At the r2SCAN level, GaN (P63mc) with Si on 2.78% of the N sites (1.2×10²¹ cm⁻³) (periodic array of neutral dopants, at the undoped r2SCAN lattice, no spin-orbit coupling) (remark: not checked against measurements; the valence band edge is ill-defined) shows an energy of the lowest majority-spin VBM-derived level relative to the undoped VBM of -0.135 eV, a spectral weight of the lowest level of the split valence band edge (majority spin) of 73 %, a doping-induced shift of the second-lowest level of the split valence band edge (majority spin) of 0.959 eV and a 2nd-lowest E_v sublevel spectral weight (majority spin) of 20 %. According to r2SCAN, the (Mg_C–B_C) defect complex in cubic diamond (C) (in its lowest form at each charge) has a minimum principal component of the elastic dipole tensor, charge state +1, Fermi level at the valence band maximum (positive for expansion) of 30.5 eV, an intermediate principal double-force moment of the defect (elastic dipole, positive = expansive), charge +1, Fermi level at the top of the valence band of 30.8 eV and a P_max(q = +1, E_F = E_VBM), largest eigenvalue of the elastic dipole tensor (positive = expansion) of 30.8 eV. At the rev-vdW-DF2 level, adsorbed CH3I on Ni/Si-terminated NiSi(111) (remark: this method missed its lab check on binding energies) shows a ΔG_ads (harmonic approximation, 200 °C, 10 Pa) of 0.48 eV, a ΔG_ads (harmonic approximation, 300 °C, 10 Pa) of 0.70 eV and a ΔG_ads (harmonic approximation, 400 °C, 10 Pa) of 0.91 eV. According to RPBE, a single Rh adatom at an A-type step on Rh(111) with Si in every other edge site (remark: the same calculation in r2SCAN+rVV10 missed its lab check on metal adatoms; the adatom is metastable, as it's lower once it enters or rearranges the surface; the added element's arrangement is assumed) has an E_ads at the step foot (vs. free atom, negative = bound) of -4.844 eV. At the r²SCAN+rVV10 level, the reaction SiCl4 → SiCl3* + Cl* on bare Si(100), with buckled dimers (p(2×2)) (1.18 nm² cell) (remark: the path was followed in a higher electronic state) shows a length of the new Si-Si bond in the product of 2.33 Å and a Cl–Si bond length of the newly formed bond in the product of 2.08 Å. According to vdW-DF2, W(NtBu)2(NMe2)2 adsorbed on bare cubic TaN(100), distorted (coverage 0.65 per nm², intact) (remark: the thin slab distorts; the surface is metastable, as it has a lower form; at best metastable, as a reacted form is lower in r2SCAN+rVV10; a bond of the surface opens) has a shortest bond from adsorbate W to surface N of 1.98 Å. At the r²SCAN+rVV10//rev-vdW-DF2 level, monoclinic F5 Rh1 (P2_1/c) (remark: open d shells are described poorly without a U; only collinear orders in a small cell were searched) shows a net magnetic moment per f.u. of 2 Bohr magnetons and a maximum magnetic moment on an individual atom of 1.18 Bohr magnetons. At the rev-vdW-DF2 level, CH2CO adsorbed on Ni-terminated δ-Ni2Si(100) (axes b < a < c) shows a change in zero-point energy upon adsorption of 0.06 eV, a q_Bader(ads) of -0.27 e, a ΔΦ_ads at an area of 1.05 nm² per adsorbate of -0.27 eV and a highest harmonic wavenumber of the adsorbate of 3098 1/cm. According to ωB97X-D3(BJ), the transition state of the gas-phase reaction MoCp2 + SiH3OH → MoH(OSiH3)Cp2 (singlet path; second reactant: a molecular model of a lone silanol, in its smallest model; surface modeled: silica) has an imag. freq. (abs. value) of 1280 1/cm and a net charge of the first reactant fragment from Hirshfeld population analysis of 0.19 e. According to HISS, interstitial C in beta-Si3N4 (P63/m) (net spin 2 μB at charge 0 and 1 μB at charge -1) (remark: such barriers missed their lab check, and real ones can be far lower) has a classical h⁺ capture barrier (CCD curve crossing, q_initial = -1) of 0.72 eV and an E_b (Marcus), hole capture, q = -1 of 0.34 eV. According to r²SCAN with HSE06 band edges, Nb on Si's site in α-quartz SiO2 (P3221) (in the growth that favours it most, with chemical potentials relative to the elements of -0.73 eV for Nb and -1.41 eV for Si) (remark: not converged with the cell's size; an unsure finite-size correction; not checked against measurements) has a defect formation energy ΔH_D,q (q = -3, E_F = E_V) of 24.31 eV. At the r2SCAN level, Ag migration by the vacancy mechanism in MoSi2 (I4/mmm) (on Si's site, paired with a vacancy of Si) (remark: not checked against measurements; activation energies built on it missed their lab check) shows an E_m in the (001) plane of 0.74 eV, an upper limit on the migration energy for diffusion in all three dimensions of 1.72 eV and a highest saddle-point energy for solute jumps, relative to the most stable solute–vacancy pair of 0.09 eV. At the ωB97M-V//r²SCAN+rVV10 level, the reaction SnH4(g) → SnH3* + H* (dissociative adsorption; SnH3 goes to the Ge atom and H to the Si atom) at the two atoms of one dimer (bare Si and bare Ge) on otherwise H-terminated Si(001)-(2×1) (2.36 nm² cell) (remark: not checked against measurements) shows a precursor-state adsorption energy before reaction (negative = bound) of -0.72 eV and an energy change on going from the separated reactants to the product of -2.62 eV. At the r²SCAN-D4/SMD//B3LYP-D4 with no outer waters level, the aqueous conversion of [Sr(NH3)(H2O)8]²⁺ (tricapped trigonal prismatic, singlet) to [Sr(NH3)(H2O)6]²⁺ (capped trigonal prismatic, singlet) (balanced by liquid water) (remark: not checked against measurements) shows a ΔG⦵ at 25 °C of -1.2 kJ mol⁻¹. At the PBEsol level, rutile-phase TiO2 doped substitutionally with 1 Er in place of Ti and interstitially with 1 H per 8 formula units (lowest arrangement found, stress-free, space group P1, the ideal rutile cell's axes a ≤ b) (remark: the same calculation in r2SCAN+rVV10 missed its lab check; the cell is polar, so this may be a frozen ferroelectric's response; undoped rutile TiO2 comes out much too soft) shows an a-axis soft-mode frequency of 171 1/cm, a soft phonon frequency for polarization along b of 171 1/cm, a c-axis soft-mode frequency of 102 1/cm, a proportion of the ionic dielectric response along a arising from the soft phonon of 0.64, a fraction of the b-axis ionic permittivity due to the soft mode of 0.57 and a soft-mode fraction of the ionic dielectric constant along c of 0.22. At the HSE06 level, a Cu_Sr center in tausonite (SrTiO3) shows a nearest-neighbour Cu–O distance, charge state +1 of 1.82 Å, an off-centre displacement of the Cu atom at charge +1 of 1.49 Å, a nearest-neighbour Cu–O distance, charge state 0 of 1.95 Å, an off-centre displacement of the Cu atom at charge 0 of 1.34 Å, a nearest-neighbour Cu–O distance, charge state -1 of 2.12 Å and an off-centre displacement of the Cu atom at charge -1 of 0.79 Å. At the ωB97M-V//r²SCAN+rVV10 level, AlMe3 adsorbed on bare bixbyite In2O3(111) (coverage 0.56 per nm², intact) (remark: not checked against measurements; at best metastable, as a reacted form is lower in r2SCAN+rVV10) shows an adsorption energy with respect to half a free trimethylaluminium dimer of -2.02 eV. At the RPBE on rescaled r²SCAN geometries level, a free-standing 1.53 nm thick (111) film of CoSi2 (Fm-3m) (15 atomic layers, both faces Si-terminated and cut 0.77 Å above the next Co layer, 300 K, current along [10-1]) (remark: not checked against measurements) shows a ballistic Landauer conductance per width of 15.3 G₀/nm, a specific ballistic conductance G_b/A of 0.763 ×10¹⁵ S/m², a ballistic conductance per unit area relative to bulk of 0.974 and a bulk-normalized conductivity (CRTA, same τ as bulk) of 0.802. At the r²SCAN-D4//ωB97X-D3(BJ) level, Cl-atom loss on electron ionization of gaseous NH2Cl (products: NH2⁺ + Cl + 2 e⁻) (remark: not checked against measurements) shows a thermochemical threshold E_th(0 K) of 13.53 eV. At the LAK on r²SCAN geometries level, an O atom (bonded to 1 Ga and 2 Zn; 3.39 Å from the defect) at an O vacancy holding two H (charge +2; as one H on metal and a hydroxyl; the missing O was bonded to 1 Ga and 3 Zn; nearest metals Zn at 1.8 Å, Zn at 1.9 Å, Zn at 2.7 Å, Ga at 3.1 Å and In at 3.4 Å) in amorphous InGaZnO4 (remark: such values missed their lab check; a learned potential made the glass) shows a ¹⁷O C_Q of 3.42 MHz. At the PBEsol ΔSCF on r²SCAN+rVV10 geometries level, a C atom (bonded to 3 H and C) of intact adsorbed EtOH on hydroxyl-terminated wurtzite ZnO(0001) with bridging OH at a surface density of 5.6 nm⁻² (coverage 0.92 per nm²) (remark: the slab has an unscreened polarization field; the slab's own field lowers the top's lines by roughly 0.2 eV against the substrate's; at best metastable, as a reacted form is lower; a bond of the surface opens) shows a C 1s core-level binding energy (CLBE, from the surface's pre-adsorption vacuum level, aligned to one measured peak) of 288.63 eV. According to B3LYP-D4/C-PCM with 12 explicit outer waters, the [In(CH2N5)(CH3N5)(OH)(H2O)3]⁺ cation in water (octahedral, singlet, ligand bound by 2 ring N, protonated at ring N; ligand, in any protonation state: 5-aminotetrazolate) has an average In–N bond distance to the ligand ring of 2.260 Å, an average In–OH bond length of 2.112 Å, a ⟨r(In–OH2)⟩ of 2.227 Å, a H-bond count with outer waters (solute as donor) of 6 and a number of hydrogen bonds accepted from outer-sphere water molecules of 4. According to r²SCAN+rVV10, the reaction PH2* → PH* + H* (decomposition of an adsorbed fragment; the group's H moves to a surface C atom that is two bonds from its site) at two neighbouring top atoms (C-PH2 and bare C) on otherwise H-terminated 4H-SiC(000-1) (0.98 nm² cell) has a d(H–C) at the TS (bond formed) of 1.61 Å, a TS bond length of the P–H bond that is cleaved of 1.65 Å and a lower bound on the imaginary vibrational wavenumber of the transition state of 1402 1/cm. According to B2GP-PLYP-D3(BJ)//ωB97X-D3(BJ), the gas-phase dissociative ionization e⁻ + SiCl3(OtBu) → SiCl2(OtBu)⁺ + Cl + 2 e⁻ (remark: not checked against measurements) has a thermochemical threshold E_th(0 K) of 11.61 eV.